LaZnGe3 [I-4m2]; BEEF-vdW; ΔEf: -0.28 eV per atom
MgNiAgIn [F-43m]; MS-B86bl; ΔEf: -0.15 eV per atom
ordered HgPbAs₀.₅PSb₀.₅ [C2, No. 5]; DFT-PBEsol; ΔEf: 0.19 eV per atom
BaSr₂Cd₂O₅ [C2/m, No. 12]; hybrid DFT (HSE06); ΔEf: -1.99 eV per atom
HfZrVN₃ [P3m1, No. 156]; PET-OMat-S (machine-learned potential) (remark: not the ground state); ΔEf: -1.52 eV per atom
ZrAuCuZn [F-43m, No. 216]; DFT (r2SCAN); ΔEf: -0.37 eV per atom
Cd₅OSe₄ [I-4m2, No. 119]; DFT (LDA); ΔEf: -0.62 eV per atom
Rb2CaMgSb2 [P-4m2]; DFT (r2SCAN); ΔEf: -0.86 eV per atom
IrAl₅ [Pmmm, No. 47]; hybrid DFT (HSE06); ΔEf: -0.37 eV per atom
W₃V [Cmmm, No. 65]; RPA@r²SCAN; ΔEf: -0.05 eV per atom
LaOsSi₃ [I4mm, No. 107]; RPA@r²SCAN; ΔEf: -0.57 eV per atom
LiClF [I4/mmm]; DFT (r2SCAN); ΔEf: -1.95 eV per atom